Computed values

As2GaNi8 (space group #71) by r2SCAN+rVV10 -> magnetic moment 0.00 μB/atom
Gd2O6W (space group #19) by r2SCAN+rVV10 -> volumetric mass density 8.24 g/cm3, energy relative to competing phases 15 meV/atom, cohesive energy Ec 7.07 eV atom⁻¹
HgSe3Zn2 (space group #9), Cu_Hg defect by the study of a defect (r2SCAN+rVV10, against HSE06's band edges, with one trapped carrier's self-interaction removed) -> defect formation energy at mid-gap under the most favorable growth conditions 0.31 eV, formation energy of the defect on its preferred site (Fermi level at midgap, most favourable chemical potentials) 0.31 eV
HfN2Y (space group #166) by DFT-LDA -> shear modulus 173 GPa, Young's modulus 418 GPa
Ba4Y2O7 (space group P21/c) by HSE -> calculated smallest valence-to-conduction band separation at the same k-point 4.54 eV
Fe3Ni4 (space group #139) by r²SCAN -> magnetic moment 1.59 μB/atom
Ca16RuSi7O32 (space group P1) by r²SCAN -> magnetic moment 0.00 μB/atom
Al2Cd2S5 (space group #160) by r2SCAN+rVV10 -> mean atomic volume 21.1 A^3/atom